First-principles data

With r2SCAN meta-GGA, we obtain for the (100) surface of Zr4Ni2In5 (P2/m) (no spin) a work function of 4.40 eV.

Calculations on the (211) surface of ReSeS (F-43m) with r²SCAN+rVV10 (remark: may be polar) yield a surface energy of 1.26 J/m².

Calculations on the (112) Mg$_5$Al$_2$Te$_8$ surface (I$\bar{4}$m2) with r²SCAN+rVV10 yield a surface energy of 0.43 J/m².

With r²SCAN+rVV10, we obtain for Fe$_4$C$_{13}$O$_{12}$S$_4$ (P$\bar{1}$) a bulk modulus of 10 GPa.

Calculations on SrAl$_2$SiC (Cmcm) with r2SCAN meta-GGA yield a volume of 18.1 Å³ per atom.

With r2SCAN meta-GGA, we obtain for the (001) CsThPd$_4$Si$_2$P$_2$ surface (P4/mmm) a surface energy of 0.32 J/m².

Calculations on Ba2Y2O5 (Pnma) with r2SCAN meta-GGA yield a density of 5.29 g/cm³, an energy above competing phases of 54 meV/atom and a cohesive energy of 6.29 eV/atom.

Calculations on GeMoO$_5$ (P4/n) with r²SCAN+U+rVV10 yield a net magnetic moment of 0.00 μB per atom.